formula  case  theory  remark  final-state energy relative to the isolated neutral dangling bond and gas-phase H₂S [eV]
a Si dangling bond (backed by three C) near the interface of SiO2 on the polar faces of 4H-SiC  0.8 Å into the 4H-SiC from interface 1, the Si face, (0001), of 4H-SiC against SiO2, total charge 0, reaction: Si• + H2S → Si-SH + H  r²SCAN+rVV10  one path at one site in one model; the end is hardly a minimum; not checked against measurements  1.79
near-interface Si dangling bond with three Si back-bonds at HfO₂/Si(001)  0.7 Å into the Si from interface 2, the lower (001) face of Si against HfO2, total charge 0, reaction: Si• + H2S → Si-SH + H  HISS  one path at one site in one model; the released atom ends up bonded, not free; not checked against measurements  -0.27